PET-OMAD-S+D3(BJ) (machine-learned potential) run on trigonal ordered Ga₀.₇₅Al₀.₂₅N (No. 156) finished: Hill shear modulus = 103.5 GPa, aggregate Young's modulus Y (VRH) = 263.5 GPa, stiffness matrix element C11 = 345.3 GPa, stiffness matrix element C12 = 137.5 GPa, stiffness matrix element C13 = 98.12 GPa, stiffness matrix element C33 = 377.0 GPa
GFN1-xTB (tight binding) run on trigonal ordered GaP₀.₅As₀.₅ (No. 156) finished: Hill shear modulus = 33.45 GPa, aggregate Young's modulus Y (VRH) = 85.31 GPa, stiffness matrix element C11 = 111.5 GPa, stiffness matrix element C12 = 46.41 GPa, stiffness matrix element C13 = 29.97 GPa, stiffness matrix element C33 = 133.0 GPa
DFT (r2SCAN) run on tetragonal ordered PbTe₀.₅S₀.₅ (No. 123) finished: Hill shear modulus = 28.04 GPa, aggregate Young's modulus Y (VRH) = 70.45 GPa, stiffness matrix element C11 = 85.22 GPa, stiffness matrix element C12 = 49.02 GPa, stiffness matrix element C13 = 10.51 GPa
DFT (PBEsol) run on S (P3121) (remark: doubtful) finished: Hill shear modulus = 6.91 GPa, aggregate Young's modulus Y (VRH) = 17.37 GPa, stiffness matrix element C11 = 7.27 GPa, stiffness matrix element C12 = 2.69 GPa, stiffness matrix element C13 = 7.53 GPa, stiffness matrix element C33 = 119.7 GPa [lab value: S (Fddd): Young's modulus 19.4 GPa; S (amorphous, glassy): shear modulus 2.1 GPa (273 K)]
PET-MAD-S 1.6 (machine-learned potential) run on monoclinic ordered Zr₀.₂₅Ti₀.₇₅GeSi (No. 5) finished: Hill shear modulus = 83.13 GPa, aggregate Young's modulus Y (VRH) = 200.9 GPa, Poisson's ratio from the Hill-averaged bulk and shear moduli = 0.208, longitudinal sound speed in the polycrystalline material = 6.306 km s⁻¹, transverse wave speed cT in a polycrystalline solid = 3.828 km s⁻¹, θD^el = 504.5 K
DFT (PBE) run on rhombohedral AuBe (No. 166) (remark: doubtful) finished: Hill shear modulus = 62.86 GPa, aggregate Young's modulus Y (VRH) = 173.8 GPa
SevenNet-l3i5 (machine-learned potential) run on tetragonal BaCrSb₂ (No. 139) (remark: doubtful: it relaxed to a cell whose proportions differ from the given one's by over 8%) finished: Hill shear modulus = 15.52 GPa, aggregate Young's modulus Y (VRH) = 40.36 GPa, Poisson's ratio from the Hill-averaged bulk and shear moduli = 0.300, longitudinal sound speed in the polycrystalline material = 3.052 km s⁻¹, transverse wave speed cT in a polycrystalline solid = 1.630 km s⁻¹, θD^el = 173.0 K
SevenNet-l3i5 (machine-learned potential) run on rhombohedral ordered Sn₀.₅Ge₀.₄Si₀.₁ (No. 160) finished: Hill shear modulus = 16.67 GPa, aggregate Young's modulus Y (VRH) = 44.87 GPa, stiffness matrix element C11 = 71.19 GPa, stiffness matrix element C12 = 36.57 GPa, stiffness matrix element C13 = 36.07 GPa, stiffness matrix element C33 = 77.21 GPa